DFT results

Crystal, Case, Method, Remark, Segregation energy relative to a substitutional site in bulk Mo (negative = favorable segregation) [eV]
rhenium at the Σ19 (116)[1-10] symmetric tilt boundary of body-centered cubic Mo, "Mo-site substitution, d = 1.9 Å from the GB plane, GB area per solute 0.61 nm²", DFT-r2SCAN, this method missed its lab check, -0.24